Relaxed structures from a DFT study of the etch step (*N)SiF3 + HF(g) + HF(g) → *NH + HF(g) + SiF4(g) (HF breaking the last Si-N back bond, with a second HF as the proton's relay; once the site has reacted with 2 HF) on amorphous Si3N4 with 4.3 NH2 and 4.3 NH per nm²

They can include metastable forms, forms that only their symmetry keeps from distorting, and reference structures, such as a clean host or a free molecule. Many lattices were held, and may come from another functional. Learned potentials proposed many of the starting structures, and made any amorphous part.

A slab (5 F, 30 H, 45 N and 31 Si atoms), relaxed in r2SCAN+rVV10 with the first 39 atoms held:
111
Lattice="10.7284 0 0 0.5929 10.8538 0 0 0 27.5" pbc="T T F"
H 2.188 4.547 6
H 5.754 2.33 6.18
H 10.494 4.261 6.169
H 3.997 7.335 6.398
H 6.981 8.052 6.417
H 3.483 2.948 6.589
H 6.258 10.457 6.727
H 5.228 4.859 6.786
Si 1.007 4.577 6.898
H 1.956 8.568 7.009
H 10.335 1.802 7.178
N 3.734 6.919 7.282
Si 5.192 1.868 7.478
N 3.711 2.662 7.536
N 8.811 6.255 7.483
H 2.967 10.382 7.474
N 5.474 0.144 7.553
H 8.732 0.884 7.605
H 11.187 8.916 7.608
N 0.959 6.191 7.706
Si 7.428 7.49 7.714
N 8.138 0.096 7.828
Si 4.791 5.75 7.882
Si 2.231 7.385 7.867
N 10.335 8.554 8.019
N 1.193 3.546 8.275
Si 10.277 6.88 8.401
N 3.258 10.443 8.433
Si 10.619 2.415 8.501
N 6.178 6.616 8.522
Si 6.697 0.455 8.707
N 6.376 2.136 8.839
Si 2.889 3.427 8.774
Si 9.291 9.658 8.783
Si 8.696 4.95 8.914
N 7.897 8.588 8.904
N 9.094 3.269 8.985
N 3.942 4.813 9.137
N 2.371 7.853 9.543
Si 2.26 0.799 9.616
N 0.542 1.144 9.562
Si 3.467 9.26 9.636
Si 7.516 3.044 9.775
N 9.801 5.932 9.786
N 7.253 4.741 9.862
N 3.093 2.256 10.024
N 4.959 8.634 9.997
Si 6.616 8.928 10.029
Si 6.408 6.201 10.214
N 7.072 10.548 10.339
N 9.637 10.554 10.291
Si 3.931 5.048 10.84
N 3.385 10.566 10.821
Si 10.528 0.248 10.887
Si 1.96 7.05 11.091
N 6.969 7.611 11.108
N 4.992 6.263 11.219
N 8.045 2.55 11.341
N 2.311 5.328 11.299
Si 10.006 5.765 11.467
Si 8.408 10.371 11.475
Si 4.698 7.921 11.616
N 0.926 9.665 11.618
Si 3.576 2.451 11.687
N 4.631 3.742 11.673
N 11.088 7.063 11.668
N 10.535 4.167 11.946
H 7.28 2.541 12.011
N 3.008 7.977 12.142
Si 9.54 2.776 12.199
N 10.504 1.342 12.252
N 8.928 8.886 12.292
Si 4.186 10.611 12.34
Si 10.58 8.544 12.365
Si 1.467 4.32 12.468
N 8.692 6.073 12.502
Si 7.877 7.556 12.543
N 4.414 1.236 12.608
N 2.14 2.713 12.607
H 5.004 4.1 12.561
N 5.188 9.268 12.608
H 6.538 0.872 12.717
N 7.418 0.399 12.901
Si 2.036 9.27 12.889
Si 1.225 1.381 13.257
H 8.52 5.499 13.33
H 5.756 9.126 13.444
N 2.782 10.744 13.383
H 7.878 10.599 13.666
N 8.9 2.799 13.9
N 0.748 8.67 13.866
H 8.333 1.939 13.953
N 1.52 5.156 13.97
N 7.022 7.756 14.022
F 5.397 5.179 14.119
Si 4.785 1.568 14.225
H 8.311 3.625 14.242
H 2.438 5.5 14.232
H 6.374 7.002 14.25
F 6.036 2.521 14.317
H 6.375 4.964 14.435
H 0.857 7.841 14.44
H 9.718 2.671 14.524
N 0.692 1.838 14.847
H 1.098 4.699 14.769
F 7.588 4.819 14.755
H 7.636 7.876 14.821
F 5.183 0.233 14.966
F 3.678 2.249 15.116
H 0.283 1.054 15.352
H 1.458 2.187 15.414

A slab (3 F, 28 H, 45 N and 31 Si atoms), relaxed in r2SCAN+rVV10 with the first 39 atoms held:
107
Lattice="10.7284 0 0 0.5929 10.8538 0 0 0 27.5" pbc="T T F"
H 2.188 4.547 6
H 5.754 2.33 6.18
H 10.494 4.261 6.169
H 3.997 7.335 6.398
H 6.981 8.052 6.417
H 3.483 2.948 6.589
H 6.258 10.457 6.727
H 5.228 4.859 6.786
Si 1.007 4.577 6.898
H 1.956 8.568 7.009
H 10.335 1.802 7.178
N 3.734 6.919 7.282
Si 5.192 1.868 7.478
N 3.711 2.662 7.536
N 8.811 6.255 7.483
H 2.967 10.382 7.474
N 5.474 0.144 7.553
H 8.732 0.884 7.605
H 11.187 8.916 7.608
N 0.959 6.191 7.706
Si 7.428 7.49 7.714
N 8.138 0.096 7.828
Si 4.791 5.75 7.882
Si 2.231 7.385 7.867
N 10.335 8.554 8.019
N 1.193 3.546 8.275
Si 10.277 6.88 8.401
N 3.258 10.443 8.433
Si 10.619 2.415 8.501
N 6.178 6.616 8.522
Si 6.697 0.455 8.707
N 6.376 2.136 8.839
Si 2.889 3.427 8.774
Si 9.291 9.658 8.783
Si 8.696 4.95 8.914
N 7.897 8.588 8.904
N 9.094 3.269 8.985
N 3.942 4.813 9.137
N 2.371 7.853 9.543
Si 2.241 0.791 9.62
N 0.528 1.138 9.57
Si 3.478 9.259 9.636
Si 7.526 3.031 9.78
N 9.79 5.949 9.782
N 7.255 4.735 9.867
N 3.08 2.247 10.013
N 4.964 8.614 10.021
Si 6.629 8.912 10.041
Si 6.417 6.19 10.213
N 7.066 10.538 10.343
N 9.636 10.523 10.306
Si 3.928 5.055 10.839
N 3.391 10.56 10.824
Si 10.508 0.267 10.919
Si 1.955 7.052 11.09
N 7.022 7.578 11.098
N 8.069 2.506 11.307
N 2.31 5.332 11.291
N 5.013 6.25 11.265
Si 10.028 5.744 11.44
Si 8.399 10.369 11.487
N 4.612 3.717 11.628
Si 4.678 7.917 11.633
N 0.926 9.672 11.64
Si 3.545 2.432 11.674
N 11.088 7.057 11.683
N 10.549 4.153 11.877
H 7.334 2.338 11.984
N 3 7.967 12.165
N 10.482 1.349 12.282
Si 9.514 2.792 12.268
N 8.924 8.886 12.337
H 5.15 3.967 12.446
Si 1.459 4.291 12.444
Si 10.581 8.546 12.379
Si 4.18 10.613 12.35
N 8.701 6.025 12.51
Si 7.905 7.529 12.541
N 4.413 1.24 12.61
N 2.127 2.688 12.602
N 5.196 9.263 12.615
H 6.448 0.781 12.732
N 7.377 0.403 12.885
Si 2.028 9.281 12.915
Si 1.183 1.365 13.32
H 8.937 5.652 13.424
N 2.796 10.741 13.408
H 5.698 9.117 13.484
H 7.985 10.69 13.722
N 8.952 2.995 13.898
N 0.747 8.658 13.878
N 1.533 5.104 13.963
H 2.228 5.835 14.044
N 7.073 7.658 14.05
H 8.357 3.8 14.051
Si 4.757 1.648 14.211
H 8.417 2.177 14.18
F 5.841 2.806 14.253
H 6.587 6.853 14.421
H 0.838 7.858 14.492
H 1.53 4.521 14.79
H 7.554 8.146 14.794
N 0.66 1.677 14.896
F 5.36 0.402 14.974
H 10.571 2.258 15.037
F 3.607 2.178 15.148
H 1.295 1.636 15.676

A slab (5 F, 30 H, 45 N and 31 Si atoms), relaxed in r2SCAN+rVV10 with the first 39 atoms held:
111
Lattice="10.7284 0 0 0.5929 10.8538 0 0 0 27.5" pbc="T T F"
H 2.188 4.547 6
H 5.754 2.33 6.18
H 10.494 4.261 6.169
H 3.997 7.335 6.398
H 6.981 8.052 6.417
H 3.483 2.948 6.589
H 6.258 10.457 6.727
H 5.228 4.859 6.786
Si 1.007 4.577 6.898
H 1.956 8.568 7.009
H 10.335 1.802 7.178
N 3.734 6.919 7.282
Si 5.192 1.868 7.478
N 3.711 2.662 7.536
N 8.811 6.255 7.483
H 2.967 10.382 7.474
N 5.474 0.144 7.553
H 8.732 0.884 7.605
H 11.187 8.916 7.608
N 0.959 6.191 7.706
Si 7.428 7.49 7.714
N 8.138 0.096 7.828
Si 4.791 5.75 7.882
Si 2.231 7.385 7.867
N 10.335 8.554 8.019
N 1.193 3.546 8.275
Si 10.277 6.88 8.401
N 3.258 10.443 8.433
Si 10.619 2.415 8.501
N 6.178 6.616 8.522
Si 6.697 0.455 8.707
N 6.376 2.136 8.839
Si 2.889 3.427 8.774
Si 9.291 9.658 8.783
Si 8.696 4.95 8.914
N 7.897 8.588 8.904
N 9.094 3.269 8.985
N 3.942 4.813 9.137
N 2.371 7.853 9.543
Si 2.26 0.799 9.615
N 0.542 1.139 9.557
Si 3.466 9.26 9.637
Si 7.517 3.043 9.778
N 9.797 5.948 9.79
N 7.255 4.741 9.866
N 3.096 2.254 10.021
N 4.957 8.634 9.998
Si 6.615 8.926 10.029
Si 6.404 6.2 10.214
N 7.072 10.546 10.338
N 9.638 10.55 10.293
Si 3.925 5.049 10.838
N 3.382 10.566 10.823
Si 10.533 0.241 10.887
Si 1.96 7.042 11.095
N 6.966 7.609 11.107
N 4.986 6.265 11.218
N 8.046 2.543 11.342
N 2.298 5.318 11.28
Si 9.996 5.758 11.465
Si 8.407 10.366 11.474
Si 4.696 7.922 11.618
N 0.925 9.644 11.605
Si 3.584 2.453 11.682
N 4.634 3.747 11.669
N 11.099 7.034 11.73
N 10.526 4.161 11.918
H 7.284 2.527 12.013
N 3.006 7.975 12.146
N 10.522 1.338 12.245
Si 9.543 2.764 12.2
N 8.926 8.875 12.291
Si 4.191 10.617 12.341
Si 10.576 8.541 12.377
Si 1.453 4.296 12.454
N 8.69 6.067 12.509
Si 7.871 7.548 12.543
N 4.422 1.24 12.604
N 2.151 2.716 12.603
H 5.016 4.104 12.554
N 5.187 9.269 12.609
H 6.536 0.858 12.719
N 7.418 0.39 12.899
Si 2.041 9.28 12.881
Si 1.234 1.386 13.273
H 8.495 5.479 13.324
H 5.751 9.126 13.448
N 2.786 10.747 13.384
H 7.893 10.6 13.675
H 8.332 1.931 13.944
N 8.93 2.771 13.905
N 0.738 8.733 13.871
N 7.007 7.742 14.019
N 1.457 4.914 14.06
F 5.444 5.159 14.106
Si 4.799 1.588 14.218
H 0.966 5.788 14.205
H 6.347 6.991 14.224
F 6.074 2.51 14.295
H 8.377 3.604 14.27
H 6.424 4.951 14.435
H 9.757 2.576 14.513
H 2.375 4.98 14.491
H 0.807 8.046 14.608
F 7.626 4.819 14.764
H 7.614 7.83 14.828
N 0.707 1.838 14.856
F 5.168 0.25 14.972
F 3.709 2.309 15.092
H 1.245 2.592 15.268
H 0.634 1.071 15.515

A slab (3 F, 28 H, 45 N and 31 Si atoms), relaxed in r2SCAN+rVV10 with the first 39 atoms held:
107
Lattice="10.7284 0 0 0.5929 10.8538 0 0 0 27.5" pbc="T T F"
H 2.188 4.547 6
H 5.754 2.33 6.18
H 10.494 4.261 6.169
H 3.997 7.335 6.398
H 6.981 8.052 6.417
H 3.483 2.948 6.589
H 6.258 10.457 6.727
H 5.228 4.859 6.786
Si 1.007 4.577 6.898
H 1.956 8.568 7.009
H 10.335 1.802 7.178
N 3.734 6.919 7.282
Si 5.192 1.868 7.478
N 3.711 2.662 7.536
N 8.811 6.255 7.483
H 2.967 10.382 7.474
N 5.474 0.144 7.553
H 8.732 0.884 7.605
H 11.187 8.916 7.608
N 0.959 6.191 7.706
Si 7.428 7.49 7.714
N 8.138 0.096 7.828
Si 4.791 5.75 7.882
Si 2.231 7.385 7.867
N 10.335 8.554 8.019
N 1.193 3.546 8.275
Si 10.277 6.88 8.401
N 3.258 10.443 8.433
Si 10.619 2.415 8.501
N 6.178 6.616 8.522
Si 6.697 0.455 8.707
N 6.376 2.136 8.839
Si 2.889 3.427 8.774
Si 9.291 9.658 8.783
Si 8.696 4.95 8.914
N 7.897 8.588 8.904
N 9.094 3.269 8.985
N 3.942 4.813 9.137
N 2.371 7.853 9.543
Si 2.239 0.791 9.619
N 0.525 1.137 9.571
Si 3.472 9.258 9.635
Si 7.526 3.032 9.782
N 9.801 5.944 9.778
N 7.255 4.736 9.866
N 3.077 2.247 10.017
N 4.958 8.616 10.009
Si 6.621 8.92 10.033
Si 6.417 6.193 10.213
N 7.064 10.541 10.343
N 9.631 10.52 10.307
Si 3.931 5.052 10.837
N 3.387 10.56 10.824
Si 10.503 0.262 10.916
Si 1.958 7.05 11.087
N 6.985 7.599 11.107
N 8.059 2.503 11.315
N 2.314 5.331 11.284
N 5.013 6.244 11.263
Si 10.031 5.737 11.443
Si 8.395 10.359 11.489
N 4.618 3.714 11.629
Si 4.696 7.916 11.625
N 0.92 9.666 11.635
Si 3.556 2.428 11.674
N 11.094 7.05 11.691
N 10.571 4.142 11.857
H 7.309 2.389 11.986
N 3.006 7.967 12.157
N 10.475 1.348 12.283
Si 9.504 2.808 12.265
N 8.921 8.863 12.329
Si 4.178 10.608 12.348
Si 1.467 4.296 12.441
Si 10.579 8.536 12.378
H 5.143 3.973 12.453
N 8.704 6.022 12.481
Si 7.899 7.506 12.537
N 4.415 1.232 12.612
N 2.143 2.692 12.614
N 5.187 9.263 12.619
H 6.479 0.8 12.745
N 7.398 0.398 12.892
Si 2.031 9.278 12.902
H 8.556 5.298 13.185
Si 1.188 1.382 13.282
N 2.785 10.745 13.397
H 5.747 9.128 13.456
H 7.997 10.684 13.728
N 8.848 3.253 13.802
N 0.746 8.674 13.88
N 1.568 5.09 13.964
H 2.168 5.901 14.023
N 7.037 7.65 14.032
Si 4.74 1.624 14.22
H 8.158 2.616 14.183
F 5.815 2.786 14.284
H 6.487 6.854 14.334
H 9.56 3.427 14.504
H 0.831 7.877 14.498
H 1.641 4.513 14.791
H 7.607 7.959 14.81
N 0.661 1.85 14.852
F 5.344 0.377 14.977
H 10.558 1.362 15.164
F 3.577 2.138 15.155
H 1.37 1.782 15.572

A slab (5 F, 30 H, 45 N and 31 Si atoms), relaxed in r2SCAN+rVV10 with the first 39 atoms held:
111
Lattice="10.7284 0 0 0.5929 10.8538 0 0 0 27.5" pbc="T T F"
H 2.188 4.547 6
H 5.754 2.33 6.18
H 10.494 4.261 6.169
H 3.997 7.335 6.398
H 6.981 8.052 6.417
H 3.483 2.948 6.589
H 6.258 10.457 6.727
H 5.228 4.859 6.786
Si 1.007 4.577 6.898
H 1.956 8.568 7.009
H 10.335 1.802 7.178
N 3.734 6.919 7.282
Si 5.192 1.868 7.478
N 3.711 2.662 7.536
N 8.811 6.255 7.483
H 2.967 10.382 7.474
N 5.474 0.144 7.553
H 8.732 0.884 7.605
H 11.187 8.916 7.608
N 0.959 6.191 7.706
Si 7.428 7.49 7.714
N 8.138 0.096 7.828
Si 4.791 5.75 7.882
Si 2.231 7.385 7.867
N 10.335 8.554 8.019
N 1.193 3.546 8.275
Si 10.277 6.88 8.401
N 3.258 10.443 8.433
Si 10.619 2.415 8.501
N 6.178 6.616 8.522
Si 6.697 0.455 8.707
N 6.376 2.136 8.839
Si 2.889 3.427 8.774
Si 9.291 9.658 8.783
Si 8.696 4.95 8.914
N 7.897 8.588 8.904
N 9.094 3.269 8.985
N 3.942 4.813 9.137
N 2.371 7.853 9.543
Si 2.24 0.788 9.621
N 0.526 1.141 9.569
Si 3.479 9.255 9.632
Si 7.526 3.027 9.799
N 9.798 5.95 9.776
N 7.259 4.733 9.869
N 3.08 2.241 10.006
N 4.966 8.624 10.016
Si 6.633 8.914 10.045
Si 6.418 6.188 10.212
N 9.626 10.537 10.312
N 7.062 10.539 10.36
Si 3.945 5.041 10.837
N 3.368 10.544 10.828
Si 10.493 0.302 10.914
Si 1.978 7.029 11.075
N 6.978 7.587 11.111
N 8.067 2.49 11.329
N 2.332 5.323 11.296
N 5.012 6.24 11.256
Si 10.026 5.74 11.437
Si 8.386 10.397 11.502
N 4.636 3.707 11.611
Si 4.727 7.911 11.628
N 0.894 9.688 11.635
Si 3.574 2.423 11.661
N 11.104 7.059 11.657
N 10.577 4.15 11.838
H 7.362 2.115 11.969
N 3.011 7.961 12.141
N 10.483 1.366 12.294
Si 9.507 2.833 12.274
Si 10.537 8.535 12.267
N 8.893 8.848 12.286
Si 4.196 10.615 12.344
H 5.221 3.938 12.402
Si 1.463 4.292 12.432
N 4.436 1.22 12.544
N 8.706 6.011 12.479
N 2.157 2.703 12.589
Si 7.878 7.486 12.562
N 5.202 9.26 12.625
Si 2.072 9.286 12.81
N 7.513 0.44 12.966
H 8.637 5.318 13.228
Si 1.21 1.409 13.299
H 8.409 0.722 13.373
N 2.774 10.731 13.388
H 5.617 9.082 13.536
H 7.785 10.613 13.66
N 8.9 3.259 13.829
N 0.767 8.563 13.848
N 1.464 5.144 13.942
N 7.041 7.602 14.045
Si 4.938 1.606 14.105
F 6.019 2.763 14.125
H 8.03 2.843 14.13
H 2.39 5.422 14.252
H 0.917 7.644 14.27
H 6.745 6.749 14.501
H 11.101 9.293 14.53
H 9.592 3.156 14.567
H 1.029 4.624 14.699
H 7.449 8.251 14.723
F 5.411 0.335 14.895
N 0.724 1.923 14.855
F 3.8 2.224 15.02
F 10.413 10.484 15.143
H 0.083 1.248 15.283
H 9.233 10.03 15.397
H 1.5 2.095 15.485
F 8.282 9.656 15.522

A slab (3 F, 28 H, 45 N and 31 Si atoms), relaxed in r2SCAN+rVV10 with the first 39 atoms held:
107
Lattice="10.7284 0 0 0.5929 10.8538 0 0 0 27.5" pbc="T T F"
H 2.188 4.547 6
H 5.754 2.33 6.18
H 10.494 4.261 6.169
H 3.997 7.335 6.398
H 6.981 8.052 6.417
H 3.483 2.948 6.589
H 6.258 10.457 6.727
H 5.228 4.859 6.786
Si 1.007 4.577 6.898
H 1.956 8.568 7.009
H 10.335 1.802 7.178
N 3.734 6.919 7.282
Si 5.192 1.868 7.478
N 3.711 2.662 7.536
N 8.811 6.255 7.483
H 2.967 10.382 7.474
N 5.474 0.144 7.553
H 8.732 0.884 7.605
H 11.187 8.916 7.608
N 0.959 6.191 7.706
Si 7.428 7.49 7.714
N 8.138 0.096 7.828
Si 4.791 5.75 7.882
Si 2.231 7.385 7.867
N 10.335 8.554 8.019
N 1.193 3.546 8.275
Si 10.277 6.88 8.401
N 3.258 10.443 8.433
Si 10.619 2.415 8.501
N 6.178 6.616 8.522
Si 6.697 0.455 8.707
N 6.376 2.136 8.839
Si 2.889 3.427 8.774
Si 9.291 9.658 8.783
Si 8.696 4.95 8.914
N 7.897 8.588 8.904
N 9.094 3.269 8.985
N 3.942 4.813 9.137
N 2.371 7.853 9.543
Si 2.241 0.79 9.619
N 0.527 1.144 9.579
Si 3.473 9.257 9.633
Si 7.528 3.027 9.794
N 9.801 5.945 9.775
N 7.257 4.73 9.869
N 3.082 2.244 10.007
N 4.961 8.619 10.019
Si 6.627 8.908 10.042
Si 6.418 6.186 10.211
N 9.629 10.534 10.308
N 7.062 10.532 10.36
Si 3.935 5.054 10.837
N 3.377 10.552 10.82
Si 10.504 0.274 10.92
Si 1.956 7.054 11.089
N 7.005 7.576 11.091
N 8.072 2.491 11.325
N 2.321 5.338 11.287
N 5.014 6.248 11.263
Si 10.037 5.742 11.438
Si 8.395 10.377 11.488
N 4.624 3.718 11.619
Si 4.685 7.914 11.627
N 0.909 9.675 11.636
Si 3.577 2.421 11.659
N 11.09 7.062 11.681
N 10.587 4.143 11.832
H 7.361 2.129 11.963
N 3 7.97 12.162
N 10.473 1.352 12.307
Si 9.517 2.835 12.26
N 8.897 8.855 12.316
Si 4.189 10.606 12.332
H 5.195 3.958 12.417
Si 1.479 4.293 12.428
Si 10.564 8.543 12.375
N 4.446 1.213 12.54
N 8.71 6.006 12.479
Si 7.895 7.485 12.529
N 2.156 2.691 12.59
N 5.207 9.257 12.613
N 7.504 0.449 12.946
Si 2.025 9.285 12.897
H 8.623 5.306 13.217
Si 1.22 1.391 13.278
H 8.399 0.731 13.351
N 2.796 10.743 13.39
H 5.636 9.08 13.517
H 7.74 10.616 13.608
N 8.899 3.267 13.814
N 1.542 5.099 13.948
N 0.736 8.68 13.876
H 2.247 5.818 14.047
N 7.031 7.602 14.028
Si 4.943 1.585 14.097
H 8.038 2.856 14.143
F 6.001 2.763 14.158
H 6.566 6.763 14.357
H 0.827 7.877 14.486
H 9.591 3.298 14.554
H 1.487 4.527 14.78
H 7.574 7.987 14.792
F 5.485 0.327 14.889
N 0.741 1.901 14.856
F 3.802 2.134 15.056
H 10.746 1.327 15.277
H 1.522 1.944 15.502

A slab (5 F, 30 H, 45 N and 31 Si atoms), relaxed in r2SCAN+rVV10 with the first 39 atoms held:
111
Lattice="10.7284 0 0 0.5929 10.8538 0 0 0 27.5" pbc="T T F"
H 2.188 4.547 6
H 5.754 2.33 6.18
H 10.494 4.261 6.169
H 3.997 7.335 6.398
H 6.981 8.052 6.417
H 3.483 2.948 6.589
H 6.258 10.457 6.727
H 5.228 4.859 6.786
Si 1.007 4.577 6.898
H 1.956 8.568 7.009
H 10.335 1.802 7.178
N 3.734 6.919 7.282
Si 5.192 1.868 7.478
N 3.711 2.662 7.536
N 8.811 6.255 7.483
H 2.967 10.382 7.474
N 5.474 0.144 7.553
H 8.732 0.884 7.605
H 11.187 8.916 7.608
N 0.959 6.191 7.706
Si 7.428 7.49 7.714
N 8.138 0.096 7.828
Si 4.791 5.75 7.882
Si 2.231 7.385 7.867
N 10.335 8.554 8.019
N 1.193 3.546 8.275
Si 10.277 6.88 8.401
N 3.258 10.443 8.433
Si 10.619 2.415 8.501
N 6.178 6.616 8.522
Si 6.697 0.455 8.707
N 6.376 2.136 8.839
Si 2.889 3.427 8.774
Si 9.291 9.658 8.783
Si 8.696 4.95 8.914
N 7.897 8.588 8.904
N 9.094 3.269 8.985
N 3.942 4.813 9.137
N 2.371 7.853 9.543
Si 2.236 0.788 9.623
N 0.522 1.138 9.571
Si 3.476 9.257 9.636
Si 7.524 3.032 9.791
N 9.797 5.948 9.779
N 7.258 4.739 9.866
N 3.074 2.243 10.015
N 4.961 8.618 10.009
Si 6.622 8.922 10.03
Si 6.422 6.196 10.217
N 7.057 10.544 10.334
N 9.624 10.52 10.31
Si 3.948 5.035 10.839
N 3.377 10.553 10.834
Si 10.486 0.292 10.915
Si 1.983 7.022 11.073
N 6.958 7.614 11.133
N 8.071 2.507 11.312
N 2.333 5.313 11.3
N 5.017 6.234 11.259
Si 10.016 5.736 11.444
Si 8.378 10.358 11.492
N 4.632 3.696 11.62
Si 4.742 7.911 11.627
N 0.906 9.68 11.633
Si 3.552 2.427 11.675
N 11.109 7.047 11.658
N 10.558 4.148 11.866
H 7.384 2.139 11.963
N 3.019 7.955 12.135
N 10.47 1.351 12.291
Si 9.49 2.812 12.287
Si 10.558 8.525 12.269
N 8.925 8.857 12.298
H 5.225 3.922 12.406
Si 1.449 4.294 12.441
Si 4.176 10.615 12.365
N 8.695 6.028 12.483
N 4.393 1.238 12.625
N 2.136 2.702 12.604
Si 7.888 7.514 12.577
N 5.176 9.267 12.634
H 6.362 0.684 12.72
Si 2.077 9.273 12.815
N 7.318 0.379 12.864
H 8.592 5.317 13.212
Si 1.178 1.401 13.303
N 2.754 10.729 13.4
H 5.713 9.13 13.486
N 8.842 3.241 13.826
N 0.785 8.533 13.849
H 8.052 10.797 13.778
N 1.465 5.152 13.95
H 8.049 2.685 14.124
N 7.084 7.681 14.07
Si 4.745 1.648 14.232
H 0.945 7.599 14.232
F 5.874 2.757 14.258
H 2.396 5.42 14.257
H 9.545 3.187 14.559
H 6.76 6.864 14.569
H 11.149 9.231 14.585
H 1.026 4.641 14.71
H 7.489 8.371 14.707
N 0.666 1.903 14.854
F 5.235 0.375 15.003
F 3.598 2.277 15.112
H 10.757 1.215 15.269
F 8.315 9.902 15.371
H 9.35 10.101 15.428
F 10.57 10.331 15.398
H 1.424 2.073 15.505

A slab (3 F, 28 H, 45 N and 31 Si atoms), relaxed in r2SCAN+rVV10 with the first 39 atoms held:
107
Lattice="10.7284 0 0 0.5929 10.8538 0 0 0 27.5" pbc="T T F"
H 2.188 4.547 6
H 5.754 2.33 6.18
H 10.494 4.261 6.169
H 3.997 7.335 6.398
H 6.981 8.052 6.417
H 3.483 2.948 6.589
H 6.258 10.457 6.727
H 5.228 4.859 6.786
Si 1.007 4.577 6.898
H 1.956 8.568 7.009
H 10.335 1.802 7.178
N 3.734 6.919 7.282
Si 5.192 1.868 7.478
N 3.711 2.662 7.536
N 8.811 6.255 7.483
H 2.967 10.382 7.474
N 5.474 0.144 7.553
H 8.732 0.884 7.605
H 11.187 8.916 7.608
N 0.959 6.191 7.706
Si 7.428 7.49 7.714
N 8.138 0.096 7.828
Si 4.791 5.75 7.882
Si 2.231 7.385 7.867
N 10.335 8.554 8.019
N 1.193 3.546 8.275
Si 10.277 6.88 8.401
N 3.258 10.443 8.433
Si 10.619 2.415 8.501
N 6.178 6.616 8.522
Si 6.697 0.455 8.707
N 6.376 2.136 8.839
Si 2.889 3.427 8.774
Si 9.291 9.658 8.783
Si 8.696 4.95 8.914
N 7.897 8.588 8.904
N 9.094 3.269 8.985
N 3.942 4.813 9.137
N 2.371 7.853 9.543
Si 2.235 0.79 9.62
N 0.521 1.136 9.575
Si 3.471 9.258 9.636
Si 7.526 3.032 9.784
N 9.801 5.944 9.778
N 7.256 4.736 9.867
N 3.076 2.245 10.014
N 4.957 8.617 10.012
Si 6.62 8.918 10.032
Si 6.42 6.194 10.213
N 7.061 10.54 10.343
N 9.629 10.512 10.31
Si 3.936 5.05 10.838
N 3.383 10.56 10.825
Si 10.499 0.262 10.92
Si 1.959 7.049 11.088
N 6.991 7.598 11.105
N 8.069 2.497 11.307
N 2.321 5.33 11.291
N 5.016 6.244 11.265
Si 10.03 5.737 11.443
Si 8.392 10.346 11.489
N 4.621 3.709 11.624
Si 4.694 7.916 11.627
N 0.917 9.668 11.641
Si 3.556 2.426 11.67
N 11.093 7.051 11.684
N 10.57 4.14 11.854
H 7.347 2.247 11.973
N 3.005 7.967 12.158
N 10.468 1.345 12.291
Si 9.501 2.811 12.264
N 8.921 8.861 12.341
H 5.176 3.953 12.433
Si 1.466 4.294 12.437
Si 10.58 8.532 12.382
Si 4.171 10.607 12.351
N 8.705 6.02 12.483
Si 7.898 7.502 12.539
N 4.41 1.231 12.615
N 2.141 2.69 12.607
N 5.184 9.264 12.621
H 6.398 0.706 12.724
N 7.354 0.396 12.874
Si 2.029 9.275 12.905
H 8.565 5.296 13.189
Si 1.187 1.383 13.281
N 2.78 10.744 13.402
H 5.729 9.123 13.467
H 8.017 10.726 13.735
N 8.839 3.259 13.798
N 0.751 8.655 13.882
N 1.546 5.096 13.959
N 7.028 7.634 14.031
H 2.247 5.819 14.053
Si 4.736 1.633 14.22
H 8.098 2.667 14.153
F 5.807 2.799 14.286
H 6.503 6.823 14.338
H 9.537 3.39 14.521
H 0.848 7.841 14.477
N 0.659 1.87 14.847
H 1.514 4.514 14.785
H 7.585 7.969 14.808
F 5.342 0.39 14.983
H 10.565 1.373 15.17
F 3.571 2.147 15.153
H 1.371 1.823 15.565
